DFT-HSE06 run on Ba24Mn7SiO40 (space group I-4m2) finished: energy of formation = -2.47 eV/atom